Calculated properties

Sc2GaGeO2 in P4/mmm by PBEsol → computed band gap 0.00 eV